DFT results

Q: What does r2SCAN give for MnAl2 (I4/mmm, #139)?
A: The density is 4.27 g/cm³ and the cohesive energy is 3.69 eV/atom.

Q: What does r2SCAN give for Tc5Al4Ge6 (I4, #79)?
A: The density is 8.06 g/cm³, the energy above competing phases is 42 meV/atom, the cohesive energy is 4.96 eV/atom and the states at Fermi level is 0.32 per eV per atom.

Task: estimate the r²SCAN+rVV10 result for KNaBi2Te4 (R-3m, #166).
Answer: density 6.00 g/cm³, energy above competing phases 1 meV/atom and cohesive energy 2.83 eV/atom

Task: estimate the r²SCAN+rVV10 result for CsRbHf4Zr4N10 (P2/m, #10).
Answer: density 8.76 g/cm³, energy above competing phases 22 meV/atom, cohesive energy 6.77 eV/atom and states at Fermi level 0.16 per eV per atom

Q: What does rev-vdW-DF2 give for TiSi7As8S8 (P1, #1)?
A: The density is 3.29 g/cm³ and the energy above competing phases is 119 meV/atom.

Q: What does r²SCAN+rVV10 give for SrLaInSeS3 (Pmc21)?
A: The density is 4.79 g/cm³, the energy above competing phases is 47 meV/atom and the cohesive energy is 4.82 eV/atom.

Task: estimate the r2SCAN result for VPtAl (F-43m).
Answer: density 9.05 g/cm³, energy above competing phases 181 meV/atom and cohesive energy 5.28 eV/atom

Task: estimate the r2SCAN result for Sr7Pd8AuF48 (P-1).
Answer: density 4.52 g/cm³, energy above competing phases 39 meV/atom and cohesive energy 3.78 eV/atom

Q: What does r2SCAN give for CaLaYO4 (Pnma, #62)?
A: The density is 5.36 g/cm³ and the cohesive energy is 6.61 eV/atom.

Q: What does r2SCAN give for Hf2O3S (P21/c)?
A: The density is 9.64 g/cm³, the energy above competing phases is 71 meV/atom and the cohesive energy is 7.27 eV/atom.

Task: estimate the r2SCAN result for SrZr3N4 (R-3m).
Answer: density 6.55 g/cm³, energy above competing phases 8 meV/atom, cohesive energy 6.51 eV/atom and states at Fermi level 0.21 per eV per atom

Q: What does r2SCAN give for CuNi14CoTh16N32 (I4/m, #87)?
A: The density is 10.33 g/cm³, the energy above competing phases is 38 meV/atom, the cohesive energy is 6.09 eV/atom and the states at Fermi level is 0.16 per eV per atom.